* amorphous InGaZnO₄ quenched at 270 K/ps, Ga atom (bonded to 4 O; 3.01 Å from the defect) at an O vacancy (charge 0; the missing O was bonded to 1 In and 2 Ga; nearest metals Ga at 1.7 Å, In at 2.0 Å, Ga at 2.1 Å, Ga at 3.0 Å and Zn at 3.3 Å): r²SCAN (remark: not checked against measurements; a learned potential made the glass; with the core hole its sign may differ) initial-state Ga 1s core-level binding energy shift relative to the Ga average in the defect-free film -0.16 eV, initial-state Ga 1s core-level binding energy shift relative to the same atom in the defect-free structure -0.23 eV
* non-crystalline Ga₂O₃, Ga atom (bonded to 4 O; 3.18 Å from the defect) at interstitial H (charge -1; as H on metal; nearest metals Ga at 1.6 Å, Ga at 2.2 Å, Ga at 2.5 Å, Ga at 2.6 Å and Ga at 3.2 Å): r²SCAN (remark: not checked against measurements; a learned potential made the glass; usually not the lowest form at this charge; includes a lasting rearrangement of the glass; without the cell's charged background, about 0.2 eV higher per unit of positive charge; with the core hole its sign may differ) initial-state Ga 1s core-level binding energy shift relative to the Ga average in the defect-free film -0.40 eV, initial-state Ga 1s core-level binding energy shift relative to the same atom in the defect-free structure -0.30 eV
* a-In–Ga–Zn–O with cation ratio In:Ga:Zn = 2:1:1, Ga atom (bonded to 4 O; 3.94 Å from the defect) at interstitial H (charge -1; as H on metal; nearest metals Ga at 1.8 Å, In at 2.0 Å, Zn at 2.5 Å, In at 3.1 Å and Ga at 3.2 Å): r²SCAN (remark: not checked against measurements; a learned potential made the glass; usually not the lowest form at this charge; without the cell's charged background, about 0.2 eV higher per unit of positive charge; with the core hole its sign may differ) initial-state Ga 1s core-level binding energy shift relative to the Ga average in the defect-free film -0.24 eV, initial-state Ga 1s core-level binding energy shift relative to the same atom in the defect-free structure 0.07 eV
* a-In–Ga–Zn–O with cation ratio In:Ga:Zn = 4:2:3, Ga atom (bonded to 4 O; 2.71 Å from the defect) at an O vacancy holding one H (charge -1; as H on metal; the missing O was bonded to 1 In, 1 Ga and 2 Zn; nearest metals Zn at 1.6 Å, In at 2.0 Å, In at 2.2 Å, Zn at 2.3 Å and Ga at 3.0 Å): r²SCAN (remark: not checked against measurements; a learned potential made the glass; it may ionize in a larger cell; metals trap two of the electrons, and in HSE06 such forms are almost never as stable as charge +1; without the cell's charged background, about 0.2 eV higher per unit of positive charge; with the core hole its sign may differ) initial-state Ga 1s core-level binding energy shift relative to the Ga average in the defect-free film 0.12 eV, initial-state Ga 1s core-level binding energy shift relative to the same atom in the defect-free structure -0.14 eV
* a-In–Ga–Zn–O with cation ratio In:Ga:Zn = 2:3:1, Ga atom (bonded to 4 O; 3.03 Å from the defect) at interstitial H (charge -1; as a hydroxyl; nearest metals Ga at 2.5 Å, In at 2.5 Å, Ga at 2.6 Å, Ga at 3.0 Å and Ga at 3.0 Å): r²SCAN (remark: not checked against measurements; a learned potential made the glass; it may ionize in a larger cell; metals trap two of the electrons, and in HSE06 such forms are almost never as stable as charge +1; without the cell's charged background, about 0.2 eV higher per unit of positive charge; with the core hole its sign may differ) initial-state Ga 1s core-level binding energy shift relative to the Ga average in the defect-free film 0.30 eV, initial-state Ga 1s core-level binding energy shift relative to the same atom in the defect-free structure 0.06 eV
* a-In–Ga–Zn–O with cation ratio In:Ga:Zn = 1:3:2, Ga atom (bonded to 4 O and 1 H; to 4 O without the defect; 1.80 Å from the defect) at interstitial H (charge -1; as H on metal; nearest metals Zn at 1.6 Å, Ga at 1.8 Å, Zn at 2.8 Å, Zn at 2.9 Å and Ga at 2.9 Å): r²SCAN (remark: not checked against measurements; a learned potential made the glass; usually not the lowest form at this charge; without the cell's charged background, about 0.2 eV higher per unit of positive charge; with the core hole its sign may differ) initial-state Ga 1s core-level binding energy shift relative to the Ga average in the defect-free film -0.23 eV, initial-state Ga 1s core-level binding energy shift relative to the same atom in the defect-free structure -0.08 eV
* In-Ga-O in the amorphous phase (In:Ga at. ratio 1:2), Ga atom (bonded to 4 O; 3.84 Å from the defect) at an O vacancy holding one H (charge -1; as H on metal; the missing O was bonded to 4 In; nearest metals In at 2.0 Å, In at 2.1 Å, In at 2.2 Å, In at 2.8 Å and Ga at 3.3 Å): r²SCAN (remark: not checked against measurements; a learned potential made the glass; metals trap two of the electrons, and in HSE06 such forms are almost never as stable as charge +1; without the cell's charged background, about 0.2 eV higher per unit of positive charge; with the core hole its sign may differ) initial-state Ga 1s core-level binding energy shift relative to the Ga average in the defect-free film -0.10 eV, initial-state Ga 1s core-level binding energy shift relative to the same atom in the defect-free structure -0.13 eV
* In-Ga-O in the amorphous phase (In:Ga at. ratio 1:5), Ga atom (bonded to 5 O; to 6 O without the defect; 2.45 Å from the defect) at an O vacancy holding one H (charge -1; as H on metal; the missing O was bonded to 1 In and 2 Ga; nearest metals Ga at 1.9 Å, In at 2.0 Å, Ga at 2.4 Å, Ga at 3.4 Å and Ga at 3.6 Å): r²SCAN (remark: not checked against measurements; a learned potential made the glass; metals trap two of the electrons, and in HSE06 such forms are almost never as stable as charge +1; without the cell's charged background, about 0.2 eV higher per unit of positive charge; with the core hole its sign may differ) initial-state Ga 1s core-level binding energy shift relative to the Ga average in the defect-free film -0.25 eV, initial-state Ga 1s core-level binding energy shift relative to the same atom in the defect-free structure -0.11 eV
* a-In–Ga–Zn–O with cation ratio In:Ga:Zn = 1:2:1, Ga atom (with a share of the trapped electrons; neighbours O at 1.89, 1.94 and 1.95 Å; nearest metal In at 2.81 Å; 1.81 Å from the defect) at an O vacancy holding one H (charge -1; as H on metal; the missing O was bonded to 1 In, 2 Ga and 1 Zn; nearest metals Ga at 1.8 Å, In at 2.0 Å, In at 2.2 Å, Zn at 2.5 Å and In at 3.2 Å): r²SCAN (remark: not checked against measurements; a learned potential made the glass; the structure isn't a minimum in HSE06; metals trap two of the electrons, and in HSE06 such forms are almost never as stable as charge +1; without the cell's charged background, about 0.2 eV higher per unit of positive charge; with the core hole its sign may differ) initial-state Ga 1s core-level binding energy shift relative to the Ga average in the defect-free film -0.16 eV, initial-state Ga 1s core-level binding energy shift relative to the same atom in the defect-free structure -0.47 eV
* a-In–Ga–Zn–O with cation ratio In:Ga:Zn = 2:1:2, Ga atom (neighbours O at 1.84, 1.91, 2.07 and 2.20 Å; H at 1.68 Å; nearest metal Zn at 2.91 Å; 1.68 Å from the defect) at an O vacancy holding one H (charge +1; as H on metal; the missing O was bonded to 1 In, 1 Ga and 1 Zn; nearest metals Ga at 1.8 Å, Zn at 1.9 Å, In at 2.2 Å, In at 3.5 Å and Ga at 3.5 Å): r²SCAN (remark: not checked against measurements; a learned potential made the glass; without the cell's charged background, about 0.2 eV higher per unit of positive charge; with the core hole its sign may differ) initial-state Ga 1s core-level binding energy shift relative to the Ga average in the defect-free film 0.53 eV, initial-state Ga 1s core-level binding energy shift relative to the same atom in the defect-free structure 0.57 eV
* Ga-Zn-O in the amorphous phase (Ga:Zn at. ratio 1:1), Ga atom (with a share of the trapped electrons; neighbours O at 1.87, 1.94 and 2.11 Å; nearest metal Zn at 2.39 Å; 1.45 Å from the defect) at an O vacancy (charge 0; the missing O was bonded to 1 Ga and 2 Zn; nearest metals Ga at 1.4 Å, Zn at 1.6 Å, Zn at 2.2 Å, Ga at 3.1 Å and Ga at 3.5 Å): r²SCAN (remark: not checked against measurements; a learned potential made the glass; with the core hole its sign may differ) initial-state Ga 1s core-level binding energy shift relative to the Ga average in the defect-free film 0.08 eV, initial-state Ga 1s core-level binding energy shift relative to the same atom in the defect-free structure 0.07 eV
* a-In–Ga–Zn–O with cation ratio In:Ga:Zn = 1:4:1, Ga atom (bonded to 4 O; 3.66 Å from the defect) at an O vacancy (charge 0; the missing O was bonded to 1 In and 1 Ga; nearest metals Ga at 1.6 Å, In at 1.7 Å, Ga at 2.8 Å, Zn at 3.0 Å and Ga at 3.7 Å): r²SCAN (remark: not checked against measurements; a learned potential made the glass; with the core hole its sign may differ) initial-state Ga 1s core-level binding energy shift relative to the Ga average in the defect-free film -0.18 eV, initial-state Ga 1s core-level binding energy shift relative to the same atom in the defect-free structure -0.17 eV